Computed values

PBEsol at r2SCAN's lattice gives the (Sc_Al + B_Al) complex in AlN (charge +1, Cs symmetry, local vibrational mode: the 2nd highest of 2) a vibrational frequency in the harmonic approximation of 969 cm^-1. DD-r2SCAN gives Nb on Hf's site next to Si on Hf's site in monoclinic HfO2 [P21/c] (net spin 2 μB at charge -1 and 1 μB at charge -2, in a metastable form at charge -2) (remark: such values missed their lab check) a vertical photoionization energy for electron emission from charge state -2 of 1.50 eV. HISS + one-dimensional multiphonon theory with HSE06 coupling predicts that a B_Si center in Si2N2O [Cmc2_1] (overall spin moment 1 μB when the defect charge is 0, 0 μB when it is -1) (remark: from an extrapolated curve; near or past the s-wave limit, so it only shows fast capture; depends on where the coupling is taken; such values missed their lab check badly, and real capture can be far faster) has a hole capture cross section by direct multiphonon emission at 300 K for the defect in charge state -1 of 2.6e-12 cm². r²SCAN gives an O atom (bonded to 1 In and 3 Zn; 3.17 Å from the defect) at interstitial H (charge +1; as a hydroxyl; nearest metals Ga at 2.4 Å, Zn at 2.6 Å, Zn at 2.6 Å, Ga at 2.8 Å and Zn at 3.1 Å) in amorphous 1:3:6 indium-gallium-zinc oxide (remark: not checked against measurements; a learned potential made the glass; without the cell's charged background, about 0.2 eV higher per unit of positive charge; with the core hole its sign may differ) an initial-state O 1s core-level shift (CLS) from the mean O binding energy in the defect-free film of -0.47 eV and a defect-induced initial-state shift in the O 1s binding energy of the same atom of 0.11 eV. DD-PBE0 on HSE06 geometries predicts that the (N_O + Al_Zr) complex in monoclinic ZrO2 (charge +1, spin 1/2, on the O site with 3 Zr at a mean 2.09 Å, about C1 symmetry, nucleus: O with 3 Zr at 2.11 to 2.23 Å and 1 Al at 2.41 Å, 2.7 Å from the atom with the most spin) (remark: this charge is never the stable one) has an isotropic hyperfine interaction with the oxygen-17 nucleus of -6.54 MHz, an A_dip(¹⁷O) (A∥ = A_iso + 2A_dip) of -3.93 MHz, an eQV_zz/h at the ¹⁷O nucleus of -0.45 MHz and a Voronoi atomic spin population ρ of 0.022 electrons. RPBE//rev-vdW-DF2 gives the reaction MoCp(CO)2(NO)* → Mo(CO)2(NO)* + (Cp)* on Mo(321) precovered with 6.6 CO per nm² (simulation cell of 1.67 nm² in the surface plane) (remark: the layer rearranges into a higher form than its reference, and a lower one may exist; only an estimate, as no saddle converged; the clean surface's value is doubtful) a change in transition-state energy from the clean surface, with both energies relative to the gas of 3.97 eV. PBEsol ΔSCF on r2SCAN geometries gives Al on Ti's site next to Nb on Ti's site in tetragonal SrTiO3 [I4/mcm] (charge 0, atom: Nb with 6 O at 1.96 to 1.99 Å, part of the defect) (remark: such values missed their lab check, which had only other elements) a Nb 3d core-level shift with respect to Nb_Ti in the +1 charge state of 0.00 eV. HSE gives an O vacancy with 2 H atoms added near the interface between Al2O3 and cation-terminated In0.5Ga0.5As(001) (0.1 Å into the In0.5Ga0.5As from interface 1, its upper cation-terminated (001) face against Al2O3) (remark: one site in one model; one charge is only metastable; the passivant doesn't stay bonded at the defect; this method missed its lab check) an energy of the +4/+2 transition level relative to the valence-band edge of In0.5Ga0.5As of -0.91 eV and an energy of the +3/+2 transition level relative to the valence-band edge of In0.5Ga0.5As of -2.04 eV. r2SCAN+rVV10 predicts that holmium-doped tetragonal HfO2 (space group P42/nmc) with Ho on 18.8% of its cation sites and compensating vacancies on 4.69% of its O sites (cell and ions relaxed to zero stress, single Hf26Ho6O61 SQS cell) (remark: the tetragonal cell is distorted, and is tetragonal only on average; nearer to cubic than to tetragonal) has an average Bader charge per Ho atom of 2.22 e, an average Bader charge per Hf atom of 2.73 e and an average Bader charge per O atom of -1.38 e. GGA-PBEsol gives a single Ti adatom on Zr(0001) (remark: the same calculation in r2SCAN+rVV10 missed its lab check on barriers) a ΔE_hop, easy direction of 0.055 eV. r2SCAN+rVV10 gives Al/W co-doped orthorhombic Pbcn HfO2 with 12.5% Al and 6.25% W on the cation sites (cell and ions relaxed to zero stress, single Hf26Al4W2O64 SQS cell) an average Bader charge per Al atom of 2.60 e, an average Bader charge per Hf atom of 2.73 e, an average Bader charge per W atom of 3.15 e and an average Bader charge per O atom of -1.37 e. HSE06 ΔSCF gives a Hf atom (bonded to 1 H at 1.98 Å and 6 O at 2.03 to 2.30 Å; bonded to the added H; 5.7 Å into the amorphous HfO2 from the other interface) at interstitial H (charge -1; 4.2 Å into the amorphous HfO2 from the interface) in a stack of HfO2 on Al2O3 (both amorphous) (remark: atoms' shifts narrowly missed their lab check; one small model of the interface; includes a wider rearrangement of the stack; the frozen core made Hf's shifts 21% too large in test molecules) an EB − ⟨EB⟩ for Hf 4f (average taken inside the amorphous HfO2 without the defect) of -0.57 eV. HSE gives Ti_Al with added H near the a-Al2O3/a-InGaZnO4 interface (distance from interface 1 into the amorphous Al2O3: 1.3 Å) (remark: one site in one model; one charge is only metastable; the passivant doesn't stay bonded at the defect; its depth differs with its charge; this method missed its lab check) a Fermi level above the amorphous InGaZnO4 VBM at which charge states +2 and +1 have equal formation energy of 2.68 eV and a Fermi level above the amorphous InGaZnO4 VBM at which charge states +1 and 0 have equal formation energy of 4.55 eV. B3LYP-D4/C-PCM predicts that the intermediate in the aqueous oxidation of the Si-Si bond of SiHF2-SiH3 (a cluster model of silicon) by H2O2 with NH3 (3 further explicit waters, etchant at 1 mol/L, its parts already together, multistep oxidation; at this point: adduct) has a Si(central)–Si(leaving) bond length of 2.368 Å, an interatomic distance between Si and O in the new bond of 1.794 Å and an angle between the newly formed bond and the leaving-group bond of 87 degrees. HISS gives C on O's site with added F near the interface of amorphous SiO2 on amorphous InGaZnO4 (5.4 Å into the amorphous InGaZnO4 from interface 1) (remark: one site in one model; includes a wider rearrangement of the stack; an unsure charge correction; not checked against measurements) a binding energy of F relative to a free F atom (positive if bound), charge state +3 before and after binding of 6.30 eV and an energy gain on capture of a free F atom (positive if bound), Fermi level at the a-InGaZnO4 conduction band minimum of 5.24 eV. harmonic transition-state theory on optB88-vdW//rev-vdW-DF2 predicts that the reaction Ir(CH2CH)(C2H4)(acac)* → Ir(C2H4)(acac)* + CH2CH* on Ir(100) (acac: acetylacetonate) (remark: the same calculation in rev-vdW-DF2 missed its lab check on barriers) has a log10 kf(200 °C) in s⁻¹ of 5.2, a log10 kf(300 °C) in s⁻¹ of 6.7, a log10 kf(400 °C) in s⁻¹ of 7.7 and a log10 of the reverse rate constant in s⁻¹ at 300 °C, per site at unit coverages of 3.2. RPBE//rev-vdW-DF2 gives the surface step SiCl* + H* → HCl* + Si* over Co/Si-terminated CoSi2(110) (remark: not checked against measurements) a ΔE of reaction with adsorbates at infinite separation of 1.52 eV. rev-vdW-DF2 predicts that Au_n (n = 5) on bare rutile-phase TiO2(110) (best structure from the search, no reaction with the substrate) (remark: the same calculation in r2SCAN+rVV10 missed its lab check; depends on the slab's thickness) has an island binding energy per atom with respect to well-separated adatoms (> 0 if bound) of 1.48 eV, an E_detach (one atom to an isolated adatom) of 1.62 eV, an E_form per atom (vs. bulk metal) of 1.13 eV, an average binding energy per atom of the supported cluster, free-atom reference (positive = bound) of 2.24 eV and an energy cost of dividing into two surface-bound clusters with 3 and 2 atoms of 1.04 eV. HSE gives an N vacancy close to the SiO2/GaN interface for the two polar orientations of GaN (1.3 Å deep in GaN, interface 1, Ga-face (0001) GaN/SiO2) (remark: one site in one model; a metastable level; the defect moves or rebonds away from this site; includes a wider rearrangement of the stack; a lower state of another sort isn't counted; its rebonding leaves an atom further out short of a bond; this method missed its lab check) an energy of the +3/+2 transition level relative to the valence-band edge of GaN of 2.05 eV. HISS gives one F atom replacing one O atom in amorphous Ga-Zn oxide (Ga:Zn atomic ratio 1:5) (on a threefold-coordinated O site with Ga (1.82, 1.84 Å) and Zn (1.98 Å) neighbors in the pristine host) (remark: a learned potential made the glass; not checked against measurements; one site in one model) a Fermi level, counted upwards from the conduction band minimum, at which the ion takes two electrons and parts into a neutral O vacancy and a distant ion (charge +1) of 0.08 eV. TASK predicts that N on O's site with added H near the interface of amorphous HfO2 on amorphous InGaZn4O7 (0.5 Å into the amorphous InGaZn4O7 from interface 1) (remark: one site in one model; the glass itself may hold the carrier; the passivant doesn't stay bonded at the defect; includes a wider rearrangement of the stack; its depth differs with its charge; the same calculation in HSE06 missed its lab check) has a Fermi level above the amorphous InGaZn4O7 VBM at which charge states +3 and +2 have equal formation energy of 0.55 eV and a Fermi level above the amorphous InGaZn4O7 VBM at which charge states +3 and 0 have equal formation energy of 0.56 eV. r²SCAN gives a Te_O center in monoclinic Ga2O3 (q = +2, 3-fold coordinated O site, host O–Ga bond lengths 1.84–1.94 Å) (remark: such values missed their lab check, which had only other elements) a Ga 2p binding energy shift relative to defect-free bulk in the initial-state approximation (single atom 2.5 Å from the defect centre) of 0.87 eV, a Ga 2p binding energy shift relative to defect-free bulk in the initial-state approximation (single atom 2.6 Å from the defect centre) of 1.37 eV, a Ga 2p binding energy shift relative to defect-free bulk in the initial-state approximation (single atom 2.7 Å from the defect centre) of 1.05 eV, a Ga 2p binding energy shift relative to defect-free bulk in the initial-state approximation (single atom 3.1 Å from the defect centre) of 0.94 eV, a Ga 2p binding energy shift from the defect-free crystal in the initial-state approximation, for one atom 3.2 Å from the defect centre (lower value of 2 site types at this distance) of 0.73 eV and an initial-state Ga 2p core-level binding energy shift relative to the pristine crystal for an atom 3.2 Å from the defect center (higher value of 2 inequivalent site types at that distance) of 1.02 eV. HSE06+D3(BJ)//r2SCAN+rVV10 predicts that a single Sb adatom on monolayer 1T-SnS2 (unreacted with the surface) (remark: the same calculation in r2SCAN+rVV10 missed its lab check) has an adsorption energy relative to the isolated gas-phase atom (positive = exothermic) of 0.85 eV. GGA-PBEsol predicts that monoclinic (P21/c) HfO2 with La on 3.12% and Y on 3.12% of cation sites and compensating vacancies on 1.56% of O sites (cell and ions relaxed to zero stress, single Hf30LaYO63 SQS cell) (remark: not checked against measurements) has a tr(ε∞)/3 of 4.91. binary-encounter-Bethe (BEB) theory on G0W0 levels//ωB97X-D3(BJ) predicts that gaseous SnFI3 (name: fluorotriiodotin) (remark: not checked against measurements) has an electron-impact ionisation rate coefficient for Maxwellian electrons at kT = 2 eV of 8.1e-16 m³/s, an electron-impact ionisation rate coefficient for Maxwellian electrons at kT = 3 eV of 6.3e-15 m³/s, an electron-impact ionisation rate coefficient for Maxwellian electrons at kT = 5 eV of 3.7e-14 m³/s and an electron-impact ionisation rate coefficient for Maxwellian electrons at kT = 10 eV of 1.7e-13 m³/s. LAK on r2SCAN geometries predicts that an O atom (bonded to 2 In and 1 Ga at 1.92 to 2.14 Å) in amorphous 3:2:1 indium-gallium-zinc oxide (melt-quench model no. 4, without defects) (remark: such values missed their lab check; a learned potential made the glass) has a ¹⁷O QCC (C_Q) of 3.99 MHz. r2SCAN on HSE06 geometries gives Mn on In's site in zinc-blende InP [F-43m] (charge -1, spin 5/2, about Td symmetry, nucleus: Mn with 4 P at 2.48 Å, part of the defect and with the most spin) (remark: transition-metal guests' couplings missed their lab check; the orbital term is left out, and may be large) an isotropic part of the manganese-55 hyperfine interaction of -33.4 MHz and a ⁵⁵Mn anisotropic hyperfine coupling b (A∥ = a + 2b) of 0.00 MHz. GGA-PBEsol gives interstitial O at the Σ3 (112)[1-10] symmetric tilt grain boundary in rock-salt TiN (solute coverage of one atom per 0.88 nm²) (remark: not checked against measurements) an effect of solute on work of separation, per solute atom, Rice-Wang (positive = cohesion-enhancing, negative = embrittling), ground-state solute site on either fracture surface of -2.00 eV. RPBE ΔSCF on r2SCAN+rVV10 geometries predicts that a C atom (bonded to H, 2 C and Ru, and to Co of the surface) of intact adsorbed RuCp2 on Co(0001) (clean surface) (θ = 1.19 nm⁻²) (remark: not checked against measurements; partly dissociated, with a bond stretched by over 18%; at best metastable, as a reacted form is lower) has a C 1s core-level shift relative to C bonded to H, 2 C and Ru in gas-phase RuCp2 (adsorbate-free surface's work function added) of -1.03 eV. r2SCAN+rVV10 gives AlN with dual cation substitution by Zn (8.33%) and Zr (8.33%) in the layered-hexagonal (h-BN-type) phase, layers held planar (in-plane lattice fixed to that of wurtzite (0001) at -2% biaxial strain, one Al40Zn4Zr4N48 special quasirandom structure) (remark: not checked against measurements) an energy referenced to the wurtzite film of 504.0 meV per formula unit. r2SCAN+rVV10 predicts that a polar tetragonal (P4mm) PbTiO3(001) slab between the (001) faces of two short-circuited rhodium electrodes (thickness 16 cation planes, TiO2 at the lower interface and PbO at the upper, fcc Rh at the film's in-plane lattice constant, abrupt interfaces, one domain, P↑ pointing at the top interface) (remark: the same calculation in HSE06 missed its lab check) has a Schottky barrier for electrons ΦBn (P away from the contact) of 0.91 eV, an EC − EF at the interface that the polarisation points towards of 0.89 eV, a hole injection barrier at the electrode from which the polarization points away of 1.13 eV and a hole barrier height for polarization directed toward the interface of 1.15 eV. HSE predicts that C on Si's site near the interface of nitrided SiO2 on the polar faces of 4H-SiC (0.9 Å into the amorphous SiO2 from interface 2, the C face, (000-1), of 4H-SiC against nitrided SiO2, at a site bonded to 1 C + 3 O) (remark: one site in one model; one charge is only metastable; includes a wider rearrangement of the stack; its depth differs with its charge; this method missed its lab check; includes rebonding) has a mass-weighted structural difference between the equilibrium geometries in charge states 0 and -2 of 24.1 amu^½ Å.